Computed values

[rev-vdW-DF2] Co(CH3)Cl adsorbed on Al/Co-terminated CoAl(110): shortest adsorbate-to-substrate Co–Al bond distance = 2.29 Å, shortest bond from adsorbate Co to surface Co = 2.47 Å, shortest adsorbate-to-substrate C–Co bond distance = 2.07 Å, shortest adsorbate-to-substrate Cl–Co bond distance = 2.28 Å, d(Co–C) in the adsorbate = 2.02 Å, d(Co–H) in the adsorbate = 1.66 Å